Calculated properties

Q: What does r2SCAN+rVV10 give for EuCl₉ [R3̄] (remark: the magnetic order is undecided)?
A: The net moment is 0.6 μB per atom.